Calculated properties

DFT (PBEsol) predicts that the band of the antisymmetric Ge-H stretch of GeH2 bonded to Ge and Si (one mode per cell) at the reacting site after the step Ge2H6(g) → Ge2H5* + H* (at neighbouring atoms of two dimers in one row (bare Si and bare Si)) on silicon (001) (clean, 2x1 reconstruction) (2.4 nm² cell) (remark: not checked against measurements; the product may have lower forms) has an IR intensity per cell with the field normal to the surface of 0.8 km/mol.
DFT (PBEsol) gives the band of the Si-O stretch of O bonded to Hf and Si (mixed with the O-C stretch of CH3 bonded to O; one mode per cell) at the reacting site after the step O-H* + Hf(OMe)4 → O-Hf(OMe)3* + MeOH on α-cristobalite SiO2(101) with 4.9 single silanols per nm² (1.6 nm² cell) (remark: not checked against measurements; the product may have lower forms; rough, from few k-points) an infrared band strength per cell, summed over the two in-plane axes of 130 km/mol.